Calculated properties

Task: estimate the ωB97X-D3(BJ) result for the product complex of the gas-phase ligand exchange Ir(hfac)(CO)2 + Zn(C2H5)2 → Ir(C2H5)(CO)2 + Zn(C2H5)(hfac) (singlet; hfac: hexafluoroacetylacetonate).
Answer: zinc–oxygen distance for the bond that the reaction forms 2.04 Å and bond order (Mayer) of the Zn–O bond formed on going from reactants to products 0.36